DFT results

| Formula | Symmetry | Case | Functional | Remark | Result |
|---|---|---|---|---|---|
| amorphous phase of GeO2 | - | reaction Ge-O + HF → Ge-F + H-O of one molecule with one Ge-O bond, at one 1.76 Å bond picked as typical, with the attacked Ge bonded to O at 1.74, O at 1.76, O at 1.76 and O at 1.77 Å, and the leaving O to 2 Ge at an angle of 126° to the bond, in the product | r²SCAN+rVV10 | a learned potential made the glass; the attacked bond doesn't fully break | net atomic charge on the attacked Ge (Bader) 2.57 e; leaving O Bader charge -1.27 e; net Bader charge on the reacting molecule's F -0.75 e; Bader charge on the transferred H atom 0.67 e |
| the reaction RuCl* → Ru* + Cl* on Ru/Si-terminated CsCl-type RuSi(110) | - | - | rev-vdW-DF2 | - | length of the breaking Ru-Cl bond in the transition state 4.24 angstrom; magnitude of the imaginary frequency at the transition state in the rigid-slab approximation 39 1/cm; net Bader charge of the adsorbate at the transition state -1.15 e; ΔE_ZPE‡ for the forward reaction -0.01 eV |
| zincblende gallium phosphide | F-43m | interstitial F (F_i), charge -1, no free-carrier scattering, 1e20 defects/cm³, 300 K, relaxation-time approximation | PBEsol (partly with r²SCAN force constants) + T-matrix and Boltzmann transport | the same calculation in r2SCAN missed its lab check on dopants that give free carriers; the defect's scattering is probably a little low | upper cutoff frequency for 50% of the cumulative phonon thermal conductivity 1.6 THz; phonon MFP Λ at κ_cum/κ_L = 50% 620 nm |
| S at the symmetric Σ9 (221)[1-10] tilt GB in Ir (fcc) | - | substituting for Ir, 1.13 solute atoms per nm² | PBEsol + Landauer transport | the same calculation in r2SCAN missed its lab check on pure metals' clean boundaries; may not be converged | increase in resistance-area product over the clean boundary 0.049 fΩ m²; AR 0.659 fΩ m²; average reflection probability R 56.6 %; ballistic Landauer conductance per unit area 0.8582 ×10¹⁵ S/m² |
| one Pb atom on defect-free freestanding single-layer GaSe | - | - | RPBE on r²SCAN+rVV10 geometries | not checked against measurements; the top is a crossing of two electronic states | out-of-plane migration barrier through the layer from the landing site 1.88 eV |
| a free-standing (011) film of 8 cation layers cut from polar orthorhombic (Pca21) ZrO2 | - | polar axis c, with 1 HF taken up on each face per 38 Å² cell | r²SCAN on r²SCAN+rVV10 geometries | not checked against measurements; includes the effect of the field from its faces' net charge; it may have no barrier to the lower form; rough, as the bare film leaves this phase; only metastable | mean HF uptake energy per molecule, relative to the adsorbate-free film (negative if downhill) -1.545 eV |
| monoclinic hafnia | P2_1/c | F–N defect pair (F_O–N_i), charge +1, spin 1/2, on the O site with 3 Hf at a mean 2.08 Å, about C1 symmetry, nucleus: Hf with 6 O at 2.11 to 2.21 Å, 1 N at 2.20 Å and 1 F at 2.26 Å, 2.2 Å from the atom with the most spin | r²SCAN on HSE06 geometries | this charge is never the stable one | local spin population from Voronoi analysis -0.005 electrons |
| the gas-phase reaction AlMe2(iBu) → AlHMe2 + Me2C=CH2 | - | - | r²SCAN-D4//PBE0-D3(BJ) | not checked against measurements | 298 K reaction enthalpy 105.2 kJ mol⁻¹ |
| gaseous Pd(dmp)2 | - | dmp: 3-dimethylaminopropyl | PBE0-D3(BJ) | - | magnitude of the dipole moment 4.54 D; highest occupied molecular orbital (HOMO) energy -4.99 eV; theoretical H-L gap 4.65 eV; ZPVE 885.6 kJ mol⁻¹; S⦵(298 K) 512 J/(mol K); harmonic wavenumber of the strongest infrared band 2987 1/cm |
| alpha-aluminum oxide | - | H–H defect pair (H_i–H_i), charge 0, atom: O with 4 Al at 1.87 to 2.01 Å, 1.8 Å from the defect | r²SCAN ΔSCF | such values missed their lab check | O 1s core-level shift (CLS) referenced to the ideal bulk crystal -0.07 eV; initial-state term of ΔE_B(O 1s) (defective minus perfect crystal) 0.06 eV; final-state term of the O 1s CLS (referenced to the defect-free bulk) -0.13 eV |
| first transition state in the aqueous cleavage of the Sn-O bond of Sn(OH)3-OSn(OH)2CH3 (a cluster model of a tin-oxo resist) by HF | - | 3 further explicit waters, etchant at 1 mol/L, a path on which the metal first binds the new group; at this point: Sn-F forms | B3LYP-D4/C-PCM | - | Sn–O(leaving group) distance 1.964 angstrom; imaginary frequency magnitude 89 1/cm; length of the partially formed Sn-F bond 2.931 angstrom; ∠(forming bond, bond to LG) 81 ° |
| amorphous 2:3:1 indium-gallium-zinc oxide | - | Ga atom (neighbours O at 1.84, 1.86 and 1.92 Å; nearest metal In at 2.90 Å; 1.9 Å from the defect) with the most spin in its sphere at an O vacancy holding one H (charge 0; as H on metal; the missing O was bonded to 1 In and 2 Ga; nearest metals In at 1.8 Å, Ga at 1.9 Å, Ga at 2.4 Å, Zn at 2.8 Å and In at 3.0 Å) | LAK on r²SCAN geometries | a learned potential made the glass; this form is never the stable one in HSE06 | s-like net spin within the atom's PAW radius 0.089 electrons; on-site p spin magnetisation within the PAW radius 0.090 electrons; d-orbital spin population in the atom's PAW sphere 0.006 electrons |
| a free-standing (110) film of 8 cation layers cut from polar orthorhombic (Pca21) Hf0.5Zr0.5O2 | - | polar axis c, Hf and Zr in alternate planes, bare | HSE06 on r²SCAN+rVV10 geometries | not checked against measurements; the k-mesh can miss a band edge | IP (average of both sides) 6.51 eV; EA (average of both surfaces) 1.42 eV; theoretical energy gap (counting any surface states) 5.1 eV |
| gallium zinc oxide (amorphous, 1 Ga per 1 Zn) | - | O atom (neighbours Ga at 1.91 Å (which has 4 O), Zn at 1.96 Å (3 O), Zn at 2.07 Å (4 O), Zn at 2.14 Å (4 O); 3.06 Å from the defect) at an O vacancy holding one H (charge -1; as H on metal; the missing O was bonded to 1 Ga and 3 Zn; nearest metals Ga at 1.5 Å, Zn at 1.7 Å, Zn at 1.8 Å, Zn at 2.0 Å and Ga at 3.3 Å) | HSE06 on r²SCAN geometries | such values missed their lab check; a learned potential made the glass; metals trap two of the electrons, and in HSE06 such forms are almost never as stable as charge +1 | ¹⁷O quadrupole coupling C_Q (eQV_zz/h) 1.81 MHz; asymmetry parameter η of the electric field gradient tensor 0.36 |
| indium gallium oxide (amorphous, 1 In per 1 Ga) | - | In atom (bonded to 6 O at 2.13 to 2.25 Å), defect-free, quenched sample 3 | r2SCAN | such values missed their lab check, which had only other elements; a learned potential made the glass | nuclear quadrupole interaction constant C_Q(¹¹⁵In) -98 MHz; asymmetry parameter η of the electric field gradient tensor 0.13 |
| gas-phase reaction FeCp2 + NH3 → FeCp(NH2) + CpH | - | - | ωB97M(2)//PBE0-D3(BJ) | not checked against measurements; far from the other functionals | 298 K reaction enthalpy 360.9 kJ mol⁻¹ |
| bare CoSi2(111), ending in a Si-Co-Si trilayer | - | surface Si atom (bonded to 3 Co and 2 Si, and to O of the adsorbate; level with the adsorbate-free surface's top heavy atom; one of 2 alike) beside intact adsorbed Si(OEt)4, coverage 0.91 per nm² | r²SCAN+rVV10 | - | shortest Si–Co bond length 2.25 angstrom; longest Si-Co bond distance 2.27 angstrom; length of the shortest silicon–silicon bond 2.56 angstrom; length of the longest silicon–silicon bond 2.57 angstrom; r(Si_surf–O_ads) 1.80 angstrom |
| gaseous S(O)H2 | - | name: dihydridooxosulfur | r²SCAN-D4//ωB97X-D3(BJ) | this method's mean absolute error is over its lab check's limit | vertical ionization potential 10.06 eV |
| (001) MgO/BeO superlattice in the rock-salt structure | - | 4 and 2 cation planes in turn, stress-free, space group Pmn21, pseudocubic axes a ≤ b | LDA | not checked against measurements; the rock-salt cell is probably only metastable | average polar shift of Mg in the a direction 0.117 angstrom; mean polar off-centring of magnesium along the b axis 0.117 angstrom; average Mg polar off-centering along c 0.000 angstrom; ionic polarization calculated from formal charges 54.5 μC/cm2 |
| hafnium nitride | Fm-3m | neutral vacant Hf site (Va_Hf), removed Hf referred to the pure element | r2SCAN | not checked against measurements | formation enthalpy 1.3 eV |
| Cu2O(100) with 5.6 bridging OH per nm² (a model of copper's native oxide) | - | reaction [C6H6N]* + Hf(NMe2)4 → NMe2* + [C6H6N]Hf(NMe2)3 (Hf(NMe2)4 = tetrakis(dimethylamido)hafnium) at a full inhibitor layer of aniline (bound by aniline + OH* → C6H6N* + H2O; 4.2 per nm²), less one molecule per cell,, 1.43 nm² cell | optB88-vdW//r²SCAN+rVV10 | not checked against measurements; the separated products may be too high | reaction energy from the separated reactants to the separated products 1.31 eV |
| hexagonal lanthana | P-3m1 | vacant La site (Va_La), charge -2, spin 1/2, about Cs symmetry, nucleus: La with 7 O at 2.30 to 2.96 Å, 2.86 Å from the atom with the most spin, mean of 2 alike | PBEsol on HSE06 geometries | this charge is never the stable one; the state is in doubt; the isotropic part lacks core polarization | A_iso(¹³⁹La) -19.2 MHz; anisotropic ¹³⁹La hyperfine coupling constant b (A∥ = a + 2b) -1.29 MHz |
| TaHCl⁻(g) → TaH(g) + Cl⁻(g) | - | - | ωB97M-V//ωB97X-D3(BJ) | not checked against measurements; includes a large, rough spin-orbit shift; a ground state's spin is unsure | dissociation energy at 0 K 2.61 eV |
| amorphous In-Zn oxide (In:Zn = 1:1) | - | O atom (bonded to 2 In and 2 Zn; 2.87 Å from the defect) at an O vacancy holding one H (charge +1; as H on metal; the missing O was bonded to 3 In and 1 Zn; nearest metals Zn at 2.0 Å, In at 2.2 Å, In at 2.2 Å, In at 2.7 Å and Zn at 3.3 Å) | r2SCAN | not checked against measurements; a learned potential made the glass; without the cell's charged background, about 0.2 eV higher per unit of positive charge; with the core hole its sign may differ | initial-state chemical shift of the O 1s binding energy from its mean in the defect-free film 0.26 eV; initial-state ΔBE(O 1s) vs. the same atom without the defect 0.25 eV |
| gas-phase reaction ReCl5 → ReCl4 + Cl | - | - | PBE0-D3(BJ) | a ground state's spin is unsure | reaction enthalpy for bond cleavage at 298 K 263.7 kJ mol⁻¹; ΔS of reaction at T = 298 K and p = 1 bar 148 J/(mol K) |
| gas-phase reaction Ni(hfac)2 → Ni(hfac) + hfac | - | hfac: hexafluoroacetylacetonato | a collision-limit estimate on ωB97M-V//PBE0-D3(BJ) | not checked against measurements; a ground state's spin is unsure | maximum possible log10 k∞ at 200 °C, k∞ in s⁻¹ -20.7; maximum possible log10 k∞ at 300 °C, k∞ in s⁻¹ -13.4; maximum possible log10 k∞ at 400 °C, k∞ in s⁻¹ -8.3 |
| bcc Mo(110)/Cl/bcc Mo(110) junction with 12.5 Cl atoms per nm² | - | listed from the bottom up, close-packed rows parallel | r2SCAN | an idealized interface | mean Bader charge of the interlayer's Cl atoms -0.63 e; minimum Cl-Mo internuclear distance 2.48 angstrom |
| amorphous SiO2 surface at a coverage of 4.1 OH per nm² | - | C atom (in a molecule with no bond to the surface; bonded to 2 H, C and Ru; one of 2 alike) of intact adsorbed (2,4-dimethylpentadienyl)(ethylcyclopentadienyl)ruthenium, coverage 0.69 per nm² | r²SCAN ΔSCF on r²SCAN+rVV10 geometries | its lab check passed, but had no case like this; one small patch, and a learned potential made the glass; the surface is metastable, as it has a lower form | C 1s binding energy (referenced to the vacuum level of the adsorbate-free surface, calibrated to one measured line) 289.23 eV |
| Ca/O co-doped Al0.67Sc0.33N (2.08% Ca on metal sites, 2.08% O on anion sites) constrained to the flat-layered hexagonal geometry | - | stress-free, one quasi-random Al31Sc16CaN47O cell | r²SCAN+rVV10 | - | effective coordination number (ECN) of N 4.5; mean bond length at N sites 2.017 angstrom; effective coordination number (ECN) of O 3.6; mean bond length at O sites 2.014 angstrom |
| indium gallium oxide (amorphous, 2 In per 1 Ga) | - | Ga atom (bonded to 4 O; 3.10 Å from the defect) at an O vacancy (charge 0; the missing O was bonded to 2 In and 1 Ga; nearest metals In at 1.7 Å, In at 1.7 Å, Ga at 2.6 Å, Ga at 3.1 Å and Ga at 3.3 Å) | HSE06 on r²SCAN geometries | such values missed their lab check; a learned potential made the glass; it may ionize in a larger cell | ⁷¹Ga NMR quadrupolar coupling parameter C_Q 18.7 MHz |
| diffusion of the pair of substitutional Si and a vacancy on Ti sites along the Σ3 (111)[1-10] symmetric tilt grain boundary in rock-salt TiN | - | - | PBEsol | not checked against measurements | segregation energy relative to the same defect in bulk TiN (negative = favourable) 0.07 eV |
| amorphous 4:1:1 indium-gallium-zinc oxide | - | O atom (bonded to 2 In and 1 Ga; 2.80 Å from the defect) at an O vacancy (charge +2; the missing O was bonded to 4 In; nearest metals In at 2.3 Å, In at 2.3 Å, In at 2.5 Å, In at 2.6 Å and Ga at 3.7 Å) | HSE06 on r²SCAN geometries | such values missed their lab check; a learned potential made the glass | ¹⁷O quadrupole coupling C_Q (eQV_zz/h) 5.20 MHz |